InAuO (P-42m) | PBEsol (remark: doubtful) | a-axis length 5.008 Å | lattice parameter c 9.402 Å | mean nearest-neighbour distance 2.089 Å | shortest bond length from O to its first coordination sphere 2.010 Å
Ba2CdGeO5 (Pmm2) | r2SCAN | a-axis length 4.068 Å | b lattice parameter 8.458 Å | lattice parameter c 4.413 Å | ρ 5.902 g/cc | mean nearest-neighbour distance 2.115 Å | shortest bond length from O to its first coordination sphere 1.732 Å
W6RhPt (P4/mmm), under biaxial strain of -1% in the (001) plane | r2SCAN | a-axis length 3.920 Å | lattice parameter c 8.043 Å | ρ 18.82 g/cc | mean nearest-neighbour distance 2.772 Å | shortest bond length from W to its first coordination sphere 2.772 Å | longest W–neighbour distance in the first coordination sphere 2.814 Å
Y2ScInN4 (C2/m), under biaxial strain of +2% in the (100) plane | PBE | a-axis length 10.94 Å | b lattice parameter 3.450 Å | lattice parameter c 5.989 Å | ρ 5.872 g/cc | mean nearest-neighbour distance 2.369 Å | shortest bond length from N to its first coordination sphere 2.346 Å